NaSrSn2O6 (space group Cmmm); MACE-MPA-0 (machine-learned potential); lowest optical-branch frequency at the BZ center (negative for an imaginary mode): -36.96 1/cm
LiDySe2 (space group R-3m); PBEsol; computed energy gap: 0.00 eV
hexagonal ordered W0.5Mo0.5O2 (space group P-6m2, hexagonal); LDA; ΔHf: -2.31 eV atom⁻¹
orthorhombic PdPtSi2 (space group Pmn21, orthorhombic); PET-OMat-S (machine-learned potential) (remark: without LO-TO splitting); maximum zone-center phonon frequency (no LO-TO splitting): 396 1/cm
tetragonal Hf2LaNaO6 (space group I-42m, tetragonal), biaxially strained by +2% in the (110) plane, cell otherwise fixed; PBE; electron effective mass m*: 1.65 mₑ
PbZnSnSe4 (space group I-4), +2% uniaxial strain along [001], other dimensions held; HSE06@PBE; computed energy gap: 1.21 eV
BaHg3 (space group Pm-3m); PET-OMAD-S (machine-learned potential); ΔHf: -0.38 eV atom⁻¹
tetragonal AlGa6InN8 (space group P-42m, tetragonal), (001) biaxial strain, ε = +2.4%; MACE-MPA-0+D3(BJ) (machine-learned potential); average volume per atom: 12.0 Å³ per atom